{"formula": "Sc2ZrGa9", "sg": "P4/mmm", "case": "neutral O interstitial, 24-atom cell, from the pure elements", "xc": "DFT-HSE06", "remark": "doubtful: it includes the strain energy of another functional's geometry", "formation energy E_f [eV]": -1.60}
{"formula": "In2Al3N5", "sg": "C2", "case": "neutral N vacancy (next to 2 Al and 2 In), 30-atom cell, from the pure elements", "xc": "vdW-DF2", "remark": "doubtful: it includes the strain energy of another functional's geometry", "formation energy E_f [eV]": 3.17}
{"formula": "Pd1 Ta1", "sg": "P4/mmm", "case": "neutral palladium vacancy defect, Ta-rich limit, 32-atom supercell", "xc": "DFT-PBEsol", "formation energy E_f [eV]": 2.61}
{"formula": "Ca2Pt3PdGe4", "sg": "P-4m2", "case": "neutral Ge vacancy (site 1 of 3), 30-atom cell, from the pure elements", "xc": "PET-MAD-S 1.6 (machine-learned potential)", "formation energy E_f [eV]": 1.00}
{"formula": "Ba6 N1 Na16", "sg": "Im-3m", "case": "neutral native barium interstitial, 46-site supercell, all Δμ = 0 relative to the elemental phases", "xc": "DFT-r2SCAN", "remark": "doubtful: a label or description may not fit the structure that was computed", "formation energy E_f [eV]": 0.96}
{"formula": "Bi1 La3 Sn4", "sg": "I4/mcm", "case": "neutral bismuth vacancy defect, 32-site supercell, all Δμ = 0 relative to the elemental phases", "xc": "DFT (LDA)", "remark": "doubtful: it includes the strain energy of another functional's geometry", "formation energy E_f [eV]": 2.00}
{"formula": "Al3 As1 Ga4 Sb6", "sg": "P1", "case": "neutral gallium vacancy defect (site 4 of 4), 42-site supercell, all Δμ = 0 relative to the elemental phases", "xc": "PET-OMat-S (machine-learned potential)", "formation energy E_f [eV]": 1.95}
{"formula": "Al5 In1 Sb6", "sg": "Pm", "case": "neutral aluminum vacancy defect (site 5 of 5), 24-site supercell, all Δμ = 0 relative to the elemental phases", "xc": "DFT (LDA)", "remark": "doubtful", "formation energy E_f [eV]": 2.53}